Calculated properties

r²SCAN+rVV10 predicts that SnPo (R3m, rhombohedral) has an E_form of -0.15 eV/atom.
r²SCAN+rVV10 predicts that V2CTe2 (P-3m1, trigonal) has an E_form of -0.43 eV/atom.
DFT (r2SCAN) predicts that EuCrO4(OH) (P2_1/c, monoclinic) has an E_form of -2.18 eV/atom.
r²SCAN+U gives CrNbO4 (C2/m, monoclinic) an E_form of -2.72 eV/atom.
DFT (r2SCAN) predicts that Y4V2Zn3C3 (C2/c, monoclinic) has an E_form of -0.42 eV/atom.
DFT (r2SCAN) predicts that Pd2PtAg (R3m, rhombohedral) has an E_form of -0.03 eV/atom.
DFT (r2SCAN) gives MgCu7 (Fm-3m, cubic) an E_form of 0.01 eV/atom.
r²SCAN+rVV10 gives Cs3Ho3NpS8 (R-3m, rhombohedral) an E_form of -2.12 eV/atom.
DFT (r2SCAN) gives BaMgGe (P4/nmm, tetragonal) an E_form of -0.64 eV/atom.
DFT (r2SCAN) predicts that Pd4Au3Sb (I4/mmm, tetragonal) has an E_form of -0.22 eV/atom.
DFT (r2SCAN) predicts that Ni2TaAl (P6_3/mmc, hexagonal) has an E_form of -0.49 eV/atom.
DFT (r2SCAN) predicts that PuNi3-type ThFe3 has an E_form of 0.05 eV/atom.
r²SCAN+rVV10 predicts that BaI4 (P-1, triclinic) has an E_form of -1.23 eV/atom.
DFT (r2SCAN) predicts that GeO2 (I4/m, tetragonal) has an E_form of -1.75 eV/atom. As measured, GeO2 (phase not stated) has a formation enthalpy of -538 kJ/mol (298 K).
DFT (r2SCAN) gives ScPd5Pt6 (Immm) an E_form of -0.38 eV/atom.
DFT (r2SCAN) gives BaGe2F6 (C2/c, monoclinic) an E_form of -2.94 eV/atom.
r²SCAN+rVV10 gives Ba2SrSb2 (P4/mbm, tetragonal) an E_form of -1.19 eV/atom.
DFT (r2SCAN) predicts that La5Rh (C2/m, monoclinic) has an E_form of -0.26 eV/atom.
r²SCAN+U gives MnSbO4 (Pnc2, orthorhombic) an E_form of -1.78 eV/atom.
DFT (r2SCAN) predicts that Ce2Ru2Sn (Cmmm, orthorhombic) has an E_form of -0.56 eV/atom.
DFT (r2SCAN) predicts that Bi3AlMo2O12 (C2/c, monoclinic) has an E_form of -2.00 eV/atom.
DFT (r2SCAN) predicts that TaPd7Pt4 (P-1, triclinic) has an E_form of -0.27 eV/atom.
DFT (r2SCAN) gives Sc2Ir5SiB2 (P4/mbm) an E_form of -0.93 eV/atom.
DFT (r2SCAN) predicts that RaSrLaBiO6 (P-1, triclinic) has an E_form of -2.55 eV/atom.
DFT (r2SCAN) gives AcMg2Ag (Cmcm, orthorhombic) an E_form of -0.23 eV/atom.
r²SCAN+U predicts that MgCrSi2O6 (C2/c, monoclinic) has an E_form of -2.87 eV/atom.
DFT (r2SCAN) gives Hf4Fe3Rh (Pmmm) an E_form of -0.34 eV/atom.
DFT (r2SCAN) predicts that Ti2NiRu (P4/mmm, tetragonal) has an E_form of -0.58 eV/atom.
r²SCAN+rVV10 gives C8H8N2O2 (P-1, triclinic) an E_form of -0.06 eV/atom.
r²SCAN+rVV10 predicts that C30H38S12 (P-1, triclinic) has an E_form of -0.02 eV/atom.
r²SCAN+rVV10 predicts that KTlGa2I4 (P2/m, monoclinic) has an E_form of -0.72 eV/atom.
r²SCAN+rVV10 gives K2Ce3S6 (C2/m, monoclinic) an E_form of -2.10 eV/atom.